1. amorphous Sn73Al27 oxide: r2SCAN+rVV10 (remark: a learned potential made the glass) volumetric mass density 5.920 g/cc, Young's modulus 139 GPa, mean coordination of the cations 5.57, mean bond length ⟨d⟩ 2.011 Å, ΔE_form -2.08 eV/atom
2. a-Te0.36Sb0.27As0.22Sn0.15: r2SCAN+rVV10 (remark: a learned potential made the glass) volumetric mass density 5.906 g/cc, Young's modulus 27.6 GPa, average coordination number Z 2.93, mean bond length ⟨d⟩ 2.832 Å, ΔE_form 0.00396 eV/atom
3. a-Al0.5Hf0.36Si0.14O1.75: r2SCAN+rVV10 (remark: a learned potential made the glass) volumetric mass density 5.694 g/cc, Young's modulus 137 GPa, mean coordination of the cations 5.18, mean bond length ⟨d⟩ 1.924 Å, ΔE_form -3.36 eV/atom
4. a-Sn0.42In0.27Ge0.25Ga0.06O1.84: r2SCAN+rVV10 (remark: a learned potential made the glass) volumetric mass density 6.112 g/cc, Young's modulus 115 GPa, mean coordination of the cations 5.50, mean bond length ⟨d⟩ 2.039 Å, ΔE_form -1.76 eV/atom
5. amorphous Zr65Ti20Mg15: r2SCAN meta-GGA (remark: a learned potential made the glass) volumetric mass density 5.512 g/cc, average coordination number Z 12.1, mean bond length ⟨d⟩ 3.127 Å, ΔE_form 0.156 eV/atom
6. a-La0.5Zr0.21Hf0.18Ti0.11O1.75: r2SCAN+rVV10 (remark: a learned potential made the glass) volumetric mass density 6.406 g/cc, Young's modulus 103 GPa, mean coordination of the cations 6.57, mean bond length ⟨d⟩ 2.306 Å, ΔE_form -3.72 eV/atom
7. amorphous Si43Ge5Se45S7: r2SCAN+rVV10 (remark: a learned potential made the glass) volumetric mass density 3.247 g/cc, Young's modulus 27.7 GPa, average coordination number Z 2.96, mean bond length ⟨d⟩ 2.318 Å, ΔE_form -0.264 eV/atom
8. amorphous silicon aluminum barium oxynitride (Si0.66Al0.17Ba0.17O1.023N0.481): r2SCAN+rVV10 (remark: a learned potential made the glass) volumetric mass density 3.409 g/cc, Young's modulus 109 GPa, mean coordination of the cations 4.74, mean bond length ⟨d⟩ 2.053 Å, ΔE_form -2.45 eV/atom
9. a-Se0.59Te0.19As0.17S0.05: r2SCAN+rVV10 (remark: a learned potential made the glass) volumetric mass density 4.608 g/cc, Young's modulus 15.2 GPa, average coordination number Z 2.25, mean bond length ⟨d⟩ 2.471 Å, ΔE_form 0.0439 eV/atom